Calculated properties

BaCuO₂ (P4₂/mmc)
functional: r²SCAN+U, harmonic
lowest optical phonon frequency at Γ from r2SCAN+U (negative if imaginary): 90 cm-1
highest Γ-point phonon frequency without LO-TO splitting (r2SCAN+U): 505 cm-1
lowest phonon frequency at cell-doubling wave vectors (r2SCAN+U, negative if imaginary): 50 cm-1
frequency of the most unstable phonon mode from r²SCAN+U (negative, or 0 if all modes are stable): 0 cm-1
highest r2SCAN+U phonon frequency: 549 cm-1
mean phonon wavenumber at the r²SCAN+U level: 249 cm-1

KLiMnAs2O6 (P21)
functional: harmonic phonons (r²SCAN+U, with PBEsol+U's Born charges)
lowest optical phonon frequency at Γ from r2SCAN+U (negative if imaginary): 55 cm-1
highest Γ-point phonon frequency without LO-TO splitting (r2SCAN+U): 877 cm-1
lowest phonon frequency at cell-doubling wave vectors (r2SCAN+U, negative if imaginary): 34 cm-1
frequency of the most unstable phonon mode from r²SCAN+U (negative, or 0 if all modes are stable): 0 cm-1
highest r2SCAN+U phonon frequency: 900 cm-1
mean phonon wavenumber at the r²SCAN+U level: 348 cm-1

monoclinic LiVO₃ (C2/c)
functional: r²SCAN+U, harmonic
lowest optical phonon frequency at Γ from r2SCAN+U (negative if imaginary): -37 cm-1
highest Γ-point phonon frequency without LO-TO splitting (r2SCAN+U): 1007 cm-1
lowest phonon frequency at cell-doubling wave vectors (r2SCAN+U, negative if imaginary): -47 cm-1
frequency of the most unstable phonon mode from r²SCAN+U (negative, or 0 if all modes are stable): -47 cm-1
highest r2SCAN+U phonon frequency: 1048 cm-1

LaCu2O4 (C2/c)
functional: r²SCAN+U, harmonic
lowest optical phonon frequency at Γ from r2SCAN+U (negative if imaginary): 134 cm-1
highest Γ-point phonon frequency without LO-TO splitting (r2SCAN+U): 621 cm-1
lowest phonon frequency at cell-doubling wave vectors (r2SCAN+U, negative if imaginary): 67 cm-1
frequency of the most unstable phonon mode from r²SCAN+U (negative, or 0 if all modes are stable): 0 cm-1
highest r2SCAN+U phonon frequency: 639 cm-1
mean phonon wavenumber at the r²SCAN+U level: 327 cm-1